Relaxed structures from a DFT study of these cases:
- an O vacancy with added H near the interface of amorphous ZrO2 on amorphous Al2O3
- an O vacancy near the interface of amorphous ZrO2 on amorphous Al2O3

They can include metastable forms and reference structures, such as a clean host or a free molecule. Learned potentials proposed many of the starting structures, and made any amorphous part.

A periodic cell (Al52HO157Zr40, charge +1), relaxed in r2SCAN:
250
Lattice="11 0 0 0 11 0 0 0 23.5601" pbc="T T T"
O 0.7 4.519 0.118
Zr 0.013 6.557 0.179
Zr 1.083 9.472 0.332
Zr 4.601 2.248 0.416
O 2.288 0.145 0.52
O 9.581 3.096 0.5
O 3.838 5.367 0.484
O 6.972 7.185 0.545
Zr 8.086 1.798 0.778
O 9.928 8.224 1.007
Zr 7.943 8.875 0.993
Zr 4.415 9.996 1.034
O 4.308 7.739 1.429
O 8.514 10.922 1.38
O 1.384 7.622 1.467
O 0.825 1.938 1.626
O 7.426 4.948 1.592
O 6.236 9.784 1.746
Zr 5.375 5.759 1.909
O 4.296 1.04 1.985
O 4.983 3.643 2.037
Zr 10.982 3.793 2.147
O 10.18 5.793 2.106
O 0.603 9.937 2.301
O 6.926 1.61 2.574
Zr 2.016 0.598 2.734
O 3.209 9.826 2.69
Zr 10.637 8.127 2.971
O 1.611 4.291 3.074
O 8.462 8.94 3.078
Zr 2.94 7.879 3.26
Zr 8.331 5.343 3.378
O 3.914 6.104 3.374
O 6.649 6.677 3.401
Zr 7.433 10.768 3.372
Zr 5.167 2.352 3.595
O 9.506 3.586 3.591
O 1.2 7.062 4.008
O 3.248 1.62 4.088
O 9.042 0.732 4.203
O 6.971 3.935 4.225
O 9.414 6.984 4.359
O 6.067 9.601 4.441
O 0.95 0.774 4.465
Zr 2.679 4.918 4.603
O 4.429 3.878 4.733
Zr 7.484 7.947 4.862
O 10.919 9.025 4.885
Zr 8.361 2.509 5.038
O 6.478 1.5 5.213
O 3.447 8.348 5.178
Zr 10.387 10.848 5.53
O 1.794 3.41 5.72
O 7.587 5.992 5.722
O 8.492 9.655 5.673
Zr 2.33 1.429 5.946
Zr 0.024 7.164 5.921
Zr 5.886 4.755 5.979
Zr 4.803 9.495 6.097
O 1.68 5.9 6.178
O 4.157 0.457 6.255
O 10.001 1.936 6.324
O 10.268 5.235 6.348
O 4.242 5.931 6.432
O 6.509 8.32 6.642
O 7.741 3.497 6.74
O 1.318 10.879 6.771
O 4.91 3.323 7.225
Zr 0.791 4.21 7.331
Zr 5.793 1.456 7.413
O 1.12 8.13 7.367
Zr 8.534 5.284 7.555
Zr 2.955 6.959 7.554
Zr 7.846 9.676 7.588
O 9.944 10.443 7.593
O 9.383 7.378 7.702
O 7.814 0.806 7.755
O 3.743 8.815 7.947
O 5.849 10.371 7.863
O 1.538 2.341 7.968
O 6.462 5.384 7.996
Zr 9.567 1.661 8.316
Zr 0.774 9.911 8.423
O 10.035 3.797 8.472
O 1.556 5.643 8.646
O 4.046 1.048 8.848
Zr 5.176 4.284 9.049
O 6.226 2.485 9.189
O 3.936 6.358 9.457
O 8.46 9.231 9.545
Zr 4.363 10.087 9.482
O 10.924 0.696 9.577
O 8.63 5.656 9.609
O 3.306 3.708 9.742
Zr 2.333 1.812 9.763
Zr 9.567 7.475 9.795
O 2.206 10.525 9.781
O 0.35 8.533 10.036
O 5.842 8.508 10.224
O 9.016 2.294 10.26
O 0.907 3.748 10.603
Zr 2.216 5.334 10.576
O 5.961 10.993 10.563
Zr 9.695 4.192 10.73
O 5.802 4.04 11.039
Zr 5.739 1.908 11.099
O 10.575 6.135 11.222
Zr 4.543 7.323 11.209
Zr 7.344 9.674 11.212
O 3.665 9.216 11.291
O 3.814 1.64 11.437
Zr 10.219 1.04 11.542
H 3.909 5.388 11.635
Zr 1.576 9.103 11.646
O 1.386 1.498 11.717
O 2.429 7.116 11.679
O 8.721 7.936 11.807
O 8.222 0.393 11.956
O 6.209 6.556 12.222
O 10.944 10.222 12.246
O 8.336 4.572 12.275
Al 6.577 4.824 12.344
O 10.394 2.957 12.415
Al 1.127 3.271 12.363
Al 10.087 7.06 12.686
Al 2.816 1.206 12.882
O 6.466 2.093 12.989
O 1.533 4.998 12.95
O 6.827 9.128 13.126
Al 7.39 7.419 13.222
O 0.604 7.778 13.211
O 2.09 10.466 13.39
Al 8.075 1.303 13.597
O 2.328 2.802 13.618
Al 2.048 6.715 13.589
O 4.276 0.53 13.748
O 9.829 0.809 13.805
O 8.851 6.531 13.897
O 3.38 8.089 14.029
O 6.618 4.575 14.09
Al 0.294 10.711 14.075
Al 8.399 4.542 14.207
Al 5.594 1.443 14.407
Al 3.539 9.971 14.438
O 8.62 2.807 14.487
O 4.314 5.619 14.61
O 6.989 0.376 14.743
Al 1.73 4.195 14.791
O 6.568 7.388 14.916
Al 6.72 9.585 14.877
Al 10.259 2.193 15.031
O 0.837 1.215 15.069
Al 4.662 7.297 15.079
O 10.895 3.966 15.257
Al 5.37 4.475 15.325
O 1.861 5.98 15.254
O 5.027 9.468 15.428
O 10.753 9.672 15.387
O 5.2 2.671 15.625
O 8.184 9.131 15.77
O 3.046 10.869 15.924
O 8.434 5.186 15.958
Al 8.199 7.249 15.975
Al 2.165 1.398 16.197
O 2.391 3.256 16.175
O 9.64 1.25 16.439
O 9.97 7.076 16.375
Al 9.266 10.422 16.5
Al 10.293 5.219 16.567
Al 0.012 8.468 16.68
O 4.157 7.236 16.784
O 5.822 4.858 17.046
Al 2.304 6.313 16.99
Al 4.272 10.28 17.156
Al 5.504 2.322 17.407
O 1.577 7.955 17.354
Al 7.619 4.686 17.5
O 0.736 5.515 17.543
O 5.33 0.627 17.644
O 7.23 2.848 17.554
O 7.325 7.083 17.574
O 7.975 0.013 17.72
Al 8.531 1.679 17.707
O 10.286 9.706 17.795
O 2.447 1.571 17.91
Al 5.557 7.531 17.859
Al 2.489 3.416 17.972
O 9.575 4.378 18.067
O 3.157 5.168 18.113
O 5.457 9.243 18.07
O 2.917 10.086 18.375
O 4.377 3.128 18.587
Al 4.87 4.939 18.623
Al 6.718 10.32 18.731
Al 2.071 8.681 18.886
O 1.106 3.55 19.13
Al 0.109 5.063 19.203
O 7.594 5.127 19.242
O 9.133 2.041 19.298
O 5.288 6.566 19.283
Al 2.619 0.527 19.421
Al 7.972 7.011 19.368
Al 10.624 10.384 19.396
O 7.569 8.91 19.545
O 9.699 6.897 19.62
O 0.792 0.641 19.707
Al 8.773 3.826 19.745
O 0.624 9.006 19.851
O 6.629 0.425 20.228
O 1.055 6.231 20.231
O 2.992 7.922 20.162
Al 0.911 2.309 20.369
O 5.278 4.432 20.43
O 2.672 2.009 20.466
Al 3.904 3.218 20.585
Al 10.95 7.568 20.608
O 9.386 10.772 20.562
Al 8.202 1.256 20.663
O 10.195 4.24 20.727
O 3.682 10.653 20.738
O 7.757 3.007 20.981
Al 2.644 6.314 21.006
Al 5.747 6.088 21.083
O 7.241 7.036 21.087
Al 7.197 8.778 21.259
Al 3.921 8.911 21.337
Al 5.22 0.3 21.42
O 2.919 4.54 21.353
O 4.998 2.231 21.597
O 5.61 9.394 21.653
Al 6.33 3.463 21.802
O 4.352 6.95 21.868
O 0.386 2.41 22.084
O 0.064 8.076 22.321
Al 9.45 10.627 22.313
O 8.389 1.017 22.461
Al 10.302 3.865 22.533
O 6.426 5.083 22.494
O 8.31 9.291 22.547
O 1.999 6.404 22.743
O 9.382 5.516 22.945
O 3.116 8.895 23.039
Al 2.474 4.555 23.124
O 10.997 10.95 23.054
O 5.062 0.355 23.215
O 2.722 2.779 23.437
Al 1.229 1.534 23.453
O 6.532 2.736 23.488
Al 7.713 5.685 23.518
Al 3.507 7.094 23.502

A periodic cell (Al52HO157Zr40, net moment 1 μB), relaxed in r2SCAN:
250
Lattice="11 0 0 0 11 0 0 0 23.5601" pbc="T T T"
O 0.737 4.502 0.142
Zr 0.046 6.541 0.195
Zr 1.111 9.451 0.336
Zr 4.627 2.213 0.407
O 2.311 0.128 0.505
O 9.607 3.08 0.517
O 3.868 5.332 0.484
O 7.015 7.187 0.541
Zr 8.116 1.775 0.789
O 9.962 8.202 1.013
Zr 7.982 8.877 0.999
Zr 4.464 9.965 1.048
O 4.348 7.687 1.447
O 8.569 10.904 1.358
O 1.417 7.603 1.469
O 0.865 1.931 1.622
O 7.444 4.937 1.597
O 6.278 9.776 1.759
Zr 5.388 5.72 1.935
O 4.323 0.996 1.973
O 5.006 3.599 2.037
O 10.228 5.773 2.116
Zr 0.027 3.781 2.182
O 0.621 9.93 2.293
O 6.946 1.558 2.554
Zr 2.05 0.567 2.705
O 3.219 9.78 2.667
Zr 10.665 8.11 2.987
O 8.494 8.918 3.078
O 1.585 4.198 3.264
Zr 2.967 7.827 3.274
Zr 8.351 5.32 3.389
O 3.911 6.024 3.394
O 6.657 6.655 3.407
Zr 7.489 10.745 3.443
Zr 5.227 2.304 3.581
O 9.535 3.579 3.59
O 1.212 7.077 4.014
O 9.135 0.753 4.125
O 3.284 1.593 4.053
O 7.001 3.902 4.205
O 9.434 6.957 4.358
O 6.081 9.528 4.422
O 1.014 0.743 4.454
O 4.497 3.805 4.745
Zr 2.758 4.847 4.723
Zr 7.513 7.923 4.855
O 10.905 9.002 4.905
Zr 8.419 2.49 5.043
O 6.586 1.408 5.164
O 3.49 8.318 5.157
Zr 10.424 10.855 5.502
O 8.452 9.746 5.593
O 7.617 5.967 5.704
Zr 2.438 1.334 5.901
O 2.019 3.328 6.007
Zr 5.932 4.718 5.981
Zr 0.04 7.134 5.951
Zr 4.856 9.432 6.104
O 4.261 0.4 6.168
O 1.683 5.867 6.185
O 10.001 1.901 6.309
O 10.292 5.197 6.362
O 4.228 5.861 6.426
O 6.582 8.298 6.649
O 7.729 3.49 6.712
O 1.378 10.863 6.781
O 4.997 3.273 7.209
Zr 5.881 1.432 7.414
Zr 0.772 4.189 7.437
O 1.157 8.105 7.378
O 9.987 10.383 7.515
Zr 8.547 5.278 7.575
Zr 2.946 6.894 7.604
Zr 7.901 9.707 7.567
O 9.428 7.35 7.695
O 7.894 0.815 7.801
O 3.784 8.77 7.942
O 5.894 10.357 7.852
O 6.469 5.365 7.993
O 1.077 2.244 8.229
Zr 9.713 1.661 8.373
Zr 0.774 9.89 8.435
O 9.935 3.836 8.473
O 3.995 1.022 8.705
O 1.546 5.617 8.655
Zr 5.201 4.242 9.053
O 6.23 2.432 9.212
O 3.272 3.712 9.492
O 3.968 6.345 9.467
O 8.449 9.213 9.525
Zr 4.343 10.082 9.451
O 8.611 5.682 9.638
O 10.686 0.406 9.686
Zr 2.417 1.867 9.743
Zr 9.566 7.478 9.826
O 2.196 10.542 9.768
O 0.374 8.505 10.049
O 5.856 8.504 10.244
O 9.07 2.317 10.289
O 5.935 10.984 10.503
O 0.728 3.86 10.596
Zr 2.227 5.304 10.671
Zr 9.68 4.228 10.781
O 5.872 4.012 11.046
Zr 5.879 1.872 11.155
Zr 4.542 7.299 11.198
Zr 7.318 9.674 11.186
O 10.494 6.201 11.305
O 3.655 9.202 11.25
O 3.916 1.655 11.402
Zr 10.195 1.035 11.59
O 1.423 1.532 11.625
Zr 1.579 9.095 11.649
H 3.966 5.353 11.664
O 2.463 7.12 11.78
O 8.681 7.993 11.819
O 8.112 0.477 11.953
O 6.2 6.557 12.246
Al 1.167 3.301 12.308
O 10.942 10.223 12.283
O 8.342 4.611 12.388
Al 6.563 4.828 12.39
O 10.435 2.925 12.502
Al 10.044 7.154 12.747
Al 2.847 1.236 12.828
O 1.485 5.024 13.017
O 6.453 2.148 13.083
O 6.783 9.178 13.126
Al 7.341 7.476 13.233
O 0.592 7.822 13.246
O 2.1 10.496 13.37
Al 8.041 1.288 13.645
O 2.326 2.792 13.607
Al 2.022 6.742 13.623
O 4.278 0.543 13.737
O 9.779 0.757 13.834
O 8.805 6.712 13.992
O 6.59 4.592 14.143
O 3.353 8.131 14.098
Al 0.298 10.702 14.084
Al 8.364 4.487 14.257
Al 3.526 10.002 14.447
Al 5.568 1.448 14.454
O 8.598 2.774 14.537
O 4.286 5.624 14.64
O 6.958 0.376 14.789
Al 1.703 4.209 14.771
O 6.508 7.451 14.928
Al 6.698 9.58 14.901
Al 10.26 2.188 15.011
O 0.826 1.218 15.057
Al 4.629 7.302 15.099
O 10.881 3.964 15.279
O 1.844 5.997 15.287
Al 5.332 4.476 15.36
O 10.774 9.67 15.411
O 5.009 9.526 15.469
O 5.173 2.673 15.673
O 8.191 9.141 15.769
Al 8.24 7.252 15.915
O 3.042 10.904 15.931
O 8.45 5.18 15.956
Al 2.155 1.425 16.185
O 2.373 3.279 16.172
O 9.992 7.069 16.4
O 9.663 1.252 16.451
Al 9.278 10.426 16.503
Al 10.31 5.214 16.58
Al 0.024 8.465 16.701
O 4.16 7.239 16.811
Al 2.306 6.313 17.009
O 5.821 4.867 17.066
Al 4.288 10.283 17.147
Al 5.514 2.322 17.442
O 1.585 7.953 17.38
Al 7.624 4.72 17.509
O 7.24 2.862 17.571
O 0.747 5.507 17.57
O 7.359 7.056 17.551
O 7.985 0.024 17.722
O 5.337 0.627 17.685
Al 8.546 1.689 17.706
O 10.287 9.701 17.81
O 2.445 1.585 17.905
Al 5.589 7.523 17.851
Al 2.476 3.428 17.972
O 9.578 4.387 18.079
O 3.164 5.169 18.132
O 5.48 9.236 18.066
O 2.935 10.086 18.373
O 4.381 3.129 18.609
Al 4.875 4.943 18.641
Al 6.731 10.32 18.726
Al 2.096 8.682 18.9
O 1.108 3.55 19.149
Al 0.109 5.067 19.226
O 9.155 2.038 19.299
O 7.606 5.134 19.26
O 5.315 6.569 19.286
Al 2.636 0.528 19.412
Al 8.001 7.012 19.361
Al 10.64 10.379 19.402
O 7.596 8.904 19.533
O 9.729 6.889 19.629
O 0.81 0.635 19.707
Al 8.781 3.822 19.748
O 0.645 9.005 19.862
O 6.652 0.411 20.233
O 3.01 7.913 20.174
O 1.073 6.222 20.253
Al 0.927 2.299 20.374
O 5.293 4.431 20.441
O 2.688 1.998 20.468
Al 3.923 3.207 20.58
Al 10.976 7.565 20.621
O 9.406 10.768 20.569
Al 8.222 1.249 20.661
O 10.195 4.236 20.744
O 3.697 10.64 20.739
O 7.756 2.992 20.966
Al 2.668 6.301 21.015
Al 5.786 6.082 21.082
O 7.274 7.038 21.084
Al 7.23 8.778 21.253
Al 3.947 8.898 21.346
Al 5.24 0.284 21.416
O 2.935 4.524 21.351
O 5.016 2.218 21.596
O 5.636 9.379 21.639
Al 6.347 3.454 21.81
O 4.381 6.929 21.87
O 0.406 2.406 22.088
O 0.103 8.066 22.333
Al 9.473 10.629 22.323
O 8.417 1.023 22.458
O 6.467 5.077 22.49
O 8.339 9.287 22.542
Al 10.321 3.854 22.553
O 2.032 6.384 22.753
O 9.412 5.503 22.963
O 0.029 10.939 23.047
Al 2.502 4.532 23.122
O 3.159 8.869 23.053
O 5.09 0.326 23.209
Al 1.248 1.516 23.448
O 2.75 2.757 23.43
O 6.553 2.72 23.488
Al 7.741 5.682 23.53
Al 3.545 7.066 23.51

A periodic cell (Al52HO157Zr40, charge -1), relaxed in r2SCAN:
250
Lattice="11 0 0 0 11 0 0 0 23.5601" pbc="T T T"
O 0.715 4.483 0.14
Al 3.281 7.117 0.109
Zr 0.04 6.538 0.172
Zr 4.63 2.204 0.407
Zr 1.113 9.436 0.415
O 9.612 3.07 0.513
O 3.735 5.38 0.548
O 7.116 7.237 0.49
O 2.314 0.113 0.599
Zr 8.136 1.75 0.82
O 10.132 8.251 1.083
Zr 8.073 8.892 1.08
Zr 4.496 9.947 1.076
O 1.697 7.532 1.249
O 8.656 10.89 1.334
O 4.399 7.735 1.44
O 7.447 4.949 1.591
O 0.849 1.902 1.665
O 6.337 9.796 1.771
Zr 5.362 5.726 1.875
O 4.346 1.012 1.984
O 5.009 3.599 1.973
O 10.242 5.833 2.13
Zr 0.018 3.771 2.153
O 0.757 9.785 2.42
O 6.972 1.533 2.546
Zr 2.078 0.55 2.782
O 3.35 9.821 2.769
O 1.633 4.266 3.07
Zr 10.686 7.977 3.108
O 8.505 8.895 3.129
Zr 3.067 7.873 3.334
Zr 8.3 5.295 3.417
O 3.981 6.067 3.38
O 6.665 6.663 3.354
Zr 7.421 10.719 3.512
Zr 5.193 2.294 3.558
O 9.512 3.552 3.559
O 1.347 7.023 3.841
O 9.139 0.677 4.113
O 3.285 1.548 4.108
O 6.952 3.827 4.16
O 9.403 6.909 4.41
O 6.009 9.464 4.438
O 1.007 0.685 4.512
O 4.403 3.804 4.639
Zr 2.662 4.928 4.631
Zr 7.449 7.883 4.879
O 6.562 1.297 5.049
Zr 8.394 2.413 4.975
O 10.919 8.868 5.039
O 3.453 8.231 5.341
Zr 10.418 10.776 5.508
O 7.53 5.88 5.638
O 8.406 9.713 5.589
O 1.803 3.38 5.693
Zr 5.86 4.605 5.915
Zr 2.364 1.392 6.009
O 1.557 5.916 6.146
Zr 10.801 7.088 6.226
Zr 4.816 9.487 6.189
O 4.198 0.438 6.252
O 10.003 1.839 6.258
O 10.15 5.112 6.273
O 4.202 5.798 6.278
O 7.655 3.339 6.66
O 6.506 8.26 6.659
O 1.361 10.821 6.851
O 4.768 3.203 7.144
Zr 0.756 4.169 7.297
Zr 3.07 6.962 7.428
Zr 5.793 1.434 7.508
Zr 8.452 5.151 7.534
O 9.956 10.355 7.541
O 9.169 7.417 7.573
O 1.155 7.988 7.562
Zr 7.843 9.637 7.573
O 7.819 0.772 7.727
O 6.413 5.181 7.872
O 5.872 10.339 7.886
O 1.526 2.308 7.953
O 3.798 8.805 7.993
Zr 9.589 1.554 8.264
O 9.918 3.666 8.381
O 2.155 5.226 8.449
Zr 0.747 9.78 8.473
O 4.026 0.92 8.811
Zr 4.875 4.336 8.941
O 6.143 2.555 9.182
O 4.355 6.316 9.22
O 10.979 0.633 9.548
O 8.448 9.351 9.512
O 8.432 5.577 9.567
Zr 2.269 1.629 9.748
Zr 4.377 10.079 9.651
Zr 9.346 7.418 9.859
O 2.181 10.35 9.855
O 3.533 3.159 10.001
Zr 1.15 5.978 10.043
O 8.974 2.155 10.148
O 0.175 8.439 10.073
O 5.824 8.575 10.209
O 0.789 4.005 10.539
O 5.961 0.129 10.568
Zr 9.511 4.08 10.601
O 2.448 7.386 10.551
Zr 5.319 2.067 10.964
O 5.519 4.267 11.006
Zr 4.542 7.244 11.006
Zr 7.321 9.738 11.203
O 10.405 6.111 11.256
O 3.659 1.052 11.434
Zr 10.196 0.965 11.488
O 3.763 9.137 11.527
O 8.404 7.922 11.618
Zr 1.645 9.039 11.644
O 1.297 1.604 11.686
O 8.248 0.409 11.972
O 10.251 2.887 12.24
Al 0.974 3.396 12.234
O 8.203 4.492 12.173
Al 6.492 4.873 12.274
O 6.142 6.612 12.25
O 10.971 10.179 12.26
H 3.327 6.163 12.458
O 6.322 2.183 12.823
Al 2.681 1.253 12.909
Al 10.727 6.359 12.989
Al 7.507 7.439 13.125
O 1.108 7.524 13.08
O 0.727 4.903 13.245
O 6.925 9.192 13.18
O 2.083 10.503 13.403
Al 8.039 1.431 13.468
O 2.267 3.001 13.463
O 9.811 0.832 13.822
O 9.055 6.389 13.75
Al 2.696 6.711 13.896
O 4.123 0.774 13.962
O 6.573 4.679 14.05
Al 0.288 10.727 14.044
Al 8.357 4.617 14.131
O 3.488 8.28 14.252
Al 5.558 1.653 14.35
O 8.607 2.881 14.419
Al 3.544 10.088 14.474
O 6.968 0.58 14.678
O 4.346 5.947 14.708
Al 1.522 4.118 14.814
Al 6.829 9.807 14.835
O 6.744 7.371 14.921
O 0.862 1.252 15.032
Al 10.201 2.18 15.044
Al 4.895 7.615 15.219
Al 5.378 4.698 15.325
O 1.915 5.869 15.297
O 10.793 9.687 15.387
O 10.814 3.871 15.468
O 5.174 9.578 15.457
O 5.199 2.906 15.562
O 8.203 9.244 15.806
O 8.405 5.234 15.972
O 2.973 10.754 16.009
Al 8.185 7.353 16.065
Al 2.176 1.344 16.216
O 2.365 3.209 16.157
O 9.966 7.119 16.375
O 9.612 1.263 16.461
Al 9.316 10.459 16.53
Al 10.213 5.203 16.607
Al 0.047 8.493 16.678
O 4.332 7.446 16.89
Al 2.201 6.259 17.026
O 5.839 4.943 17.077
Al 4.337 10.306 17.179
Al 5.471 2.44 17.31
O 5.226 0.778 17.406
O 1.604 7.938 17.352
O 7.216 2.867 17.53
Al 7.622 4.672 17.503
O 0.666 5.519 17.563
Al 8.496 1.688 17.732
O 7.369 7.194 17.677
O 8.015 0.005 17.802
O 10.34 9.732 17.808
O 2.439 1.553 17.931
Al 2.502 3.392 17.958
Al 5.63 7.662 18.026
O 9.543 4.354 18.09
O 3.163 5.199 18.076
O 5.567 9.39 18.22
O 2.987 10.068 18.422
O 4.373 3.187 18.578
Al 4.876 5.007 18.638
Al 2.132 8.66 18.89
Al 6.939 10.225 18.92
O 1.133 3.553 19.138
Al 0.11 5.06 19.238
O 7.598 5.123 19.246
O 9.116 2.054 19.312
Al 2.669 0.506 19.447
O 5.304 6.603 19.372
Al 10.679 10.379 19.428
Al 8.02 6.946 19.451
O 0.842 0.629 19.747
O 9.755 6.805 19.652
O 7.707 8.831 19.71
Al 8.785 3.831 19.766
O 0.659 8.976 19.835
O 1.128 6.226 20.179
O 3.033 7.915 20.182
O 6.692 0.418 20.272
Al 0.974 2.307 20.388
O 5.327 4.433 20.447
O 2.729 2 20.462
Al 3.963 3.207 20.569
Al 0.009 7.537 20.609
O 9.438 10.786 20.58
Al 8.252 1.274 20.71
O 10.225 4.224 20.739
O 3.724 10.629 20.78
O 7.802 3.034 21.034
Al 2.694 6.299 21.019
Al 5.713 6.074 21.183
O 7.271 6.934 21.169
O 2.969 4.509 21.345
Al 5.265 0.261 21.441
Al 7.256 8.668 21.417
Al 3.954 8.867 21.4
O 5.044 2.207 21.59
O 5.664 9.342 21.663
Al 6.358 3.446 21.852
O 4.317 6.935 21.945
O 0.425 2.394 22.095
O 0.051 8.04 22.309
Al 9.507 10.624 22.344
O 8.445 1.011 22.474
Al 10.324 3.834 22.555
O 6.367 5.055 22.601
O 8.409 9.266 22.595
O 1.946 6.327 22.664
O 9.405 5.48 22.95
Al 2.478 4.518 23.115
O 3.124 8.908 23.061
O 0.067 10.936 23.061
O 5.1 0.304 23.223
O 2.744 2.74 23.431
Al 1.249 1.492 23.49
O 6.573 2.67 23.493
Al 7.74 5.684 23.527
